formula & system & theory & contribution of lutetium 6s atomic orbitals to the molecular orbital that loses an electron on vertical ionization [%] & contribution of lutetium 5d atomic orbitals to the molecular orbital that loses an electron on vertical ionization [%] & residual weight of the vertically ionized orbital after projecting out the occupied free-atom shells [%] & rms radius of the hole orbital for vertical ionization [Å] \\
\hline
gaseous LuF2 & name: lutetium difluoride & ωB97M-V//ωB97X-D3(BJ) & 74 & 8 & 15 & 1.9 \\